When an O atom (in C2F3O2; bonded to C, and to Hf of the surface; one of 2 alike) of reacted CF3COOH (split into C2F3O2 (on Hf) and H (on O)) on pristine monoclinic HfO2(-111) (surface concentration Γ = 0.76 nm⁻²) is calculated with r2SCAN ΔSCF on r2SCAN+rVV10 geometries (remark: its lab check passed, but had no case like this; other products may be lower), the binding energy Eb of the oxygen 1s level with respect to the vacuum level of the surface without adsorbates (calibrated to one measured line) is 537.71 eV, the O 1s chemical shift referenced to the substrate's own O 1s line is 2.23 eV, the O 1s BE shift from the substrate line (initial-state part only) is 1.06 eV and the final-state (screening) contribution to the O 1s binding energy shift from the substrate line is 1.17 eV.
We ran PBEsol ΔSCF on r2SCAN+rVV10 geometries on a surface O atom (bonded to Si, and to Hf of the adsorbate; 0.3 Å below the adsorbate-free surface's top heavy atom) beside the adsorbed product of the step O-HfCl3* + H → O-HfCl2* + HCl (earlier: HfCl4 binds at O-H and loses Cl as HCl) on silanol-terminated SiO2 (α-cristobalite, (101) face) with 4.9 single ≡Si–OH sites per nm² (surface concentration Γ = 0.61 nm⁻²) (remark: its lab check passed, but had no case like this; the product may have lower forms) and found that its binding energy Eb of the oxygen 1s level with respect to the vacuum level of the surface without adsorbates (calibrated to one measured line) is 537.00 eV and its O 1s chemical shift referenced to the substrate's own O 1s line is -0.94 eV.
When a surface O atom (bonded to H and Zn, and to Zn of the adsorbate; accepting an H bond from O; 0.1 Å above the adsorbate-free surface's top heavy atom) beside the adsorbed product of the step O-H* + ZnEt2 → O-ZnEt* + C2H6 on hydroxylated wurtzite ZnO(10-10), with 3.0 terminal OH, 3.0 bridging OH and 3.0 H2O per nm² (coverage 0.75 per nm²) is calculated with HSE06 ΔSCF on r2SCAN+rVV10 geometries (remark: its lab check passed, but had no case like this; the product may have lower forms), the binding energy Eb of the oxygen 1s level with respect to the vacuum level of the surface without adsorbates (calibrated to one measured line) is 536.93 eV and the O 1s chemical shift referenced to the substrate's own O 1s line is 1.98 eV.
We ran PBEsol ΔSCF on r2SCAN+rVV10 geometries on a surface O atom (bonded to 2 La, and to Al of the adsorbate; accepting an H bond from O; 0.4 Å below the adsorbate-free surface's top heavy atom) beside the adsorbed product of the step O-H* + O-AlMe2* → (O)2AlMe* + CH4 (earlier: AlMe3 monomer binds at O-H and loses Me as CH4) on hydroxylated hexagonal La2O3(0001) (10.0 OH/nm²) (surface concentration Γ = 0.83 nm⁻²) (remark: its lab check passed, but had no case like this; one of several forms of this termination; the surface is metastable, as it has a lower form; the product may have lower forms; a little less sure, as it converged slowly) and found that its binding energy Eb of the oxygen 1s level with respect to the vacuum level of the surface without adsorbates (calibrated to one measured line) is 532.77 eV.